{"formula": "ZrN", "sg": "Fm-3m", "case": "in hydrostatic tension", "xc": "DFT-PBEsol", "hydrostatic stress σh (tension positive) at 0.8% average linear strain [GPa]": 6.10, "hydrostatic stress σh (tension positive) at 2% average linear strain [GPa]": 14.0, "hydrostatic stress σh (tension positive) at 4% average linear strain [GPa]": 24.5, "hydrostatic stress σh (tension positive) at 6% average linear strain [GPa]": 32.1}